First-principles data

At the DFT (PBEsol) level, FrRbK₂Br₃Cl (Pm) shows a formation energy per atom of -1.9 eV/atom. According to DFT (LDA), the (010) surface of Ba2SbSnP (P21/m) (6.9 Å film) (remark: doubtful: it includes the strain energy of another functional's geometry) has a surface energy γ of 0.6 J m-2. At the DFT (r2SCAN) level, a Sb dopant on an Ir site in Ca₄IrO₆ (R-3c) (1 in every 4 substituted) shows a net μ_spin per cell of 2 μB and a largest single-site spin moment (m_max) of 0.517 μB. At the r2SCAN+D3(BJ)-ATM level, the (10-10) surface of Y2CuAl3 (P63/mmc) (9.5 Å film) shows a surface energy γ of 1.5 J m-2.